Simulation summary

r²SCAN + Landauer transport gives the bcc Mo(110) / Sc-terminated C15 Al2Sc(111) junction (listed bottom to top, 14:4 surface-cell match, strain ≤ 1.9%, close-packed rows parallel) (remark: this method missed its lab check on sharp joins of pure metals; an idealized interface) an areal resistance of 1.93 fΩ m², a mean reflection coefficient for electrons arriving from the bottom Mo layer of 73.7 %, a R̄ for electrons incident from the upper Al2Sc of 44.0 % and an area-normalised Landauer conductance, G/A of 0.3051 ×10¹⁵ S/m².
HSE06 on r²SCAN geometries predicts that a Zn atom (bonded to 4 O at 1.89 to 2.02 Å) in amorphous mixed oxide of indium, gallium and zinc in the atomic proportions 3:2:1 (quenched sample no. 2, free of defects) (remark: such values missed their lab check; a learned potential made the glass; the sign means little, as η is near 1) has a ⁶⁷Zn NQCC (C_Q) of 18.3 MHz.
r²SCAN+rVV10 gives aniline adsorbed on Ge(100)-(2×1), with one OH and one H on each dimer, and every OH on the same side of the row (undissociated, 0.78 molecules/nm²) a deformation energy of the substrate of 0.07 eV, a ΔE_def of the adsorbate of 0.02 eV, an interaction energy of the deformed adsorbate and surface of -0.88 eV and a nonlocal correlation contribution to the adsorption energy (dispersion) of -0.27 eV.
rev-vdW-DF2 gives CH3N(C)CH2CH2N(a) → CH3NCH2CH2N(a) + C(a), NiAl(110), Al/Ni termination (remark: not checked against measurements) a reaction energy for separately adsorbed reactants and products of 0.14 eV.